{"formula": "PtCa2Te", "sg": "Fm-3m", "xc": "r2SCAN", "theoretical density [g/cm3]": 6.70, "crystal binding energy relative to isolated atoms [eV per atom]": 4.18}